Simulation summary

| Formula | Symmetry | Theory | ε_2^inter(3 eV) | ε_2^inter(5 eV) |
|---|---|---|---|---|
| Hf5 Ru4 Zn1 | P4/mmm | r2SCAN meta-GGA | 16 | 14 |